First-principles data

cubic AuPbSb (F-43m, #216) by optB88-vdW → density of states N(E) averaged over approximately EF ± 0.2 eV 0.321 states/eV per atom, ⟨vF⟩ 6.896 10⁵ m/s, G_VRH 10.95 GPa, Young's modulus E in the Hill approximation 31.00 GPa, C11 91.81 GPa, C12 45.12 GPa
NpH2 (Fm-3m), +1.6% biaxial strain in the (001) plane by PBEsol (remark: not the ground state) → volume per atom 11.4 Å3/atom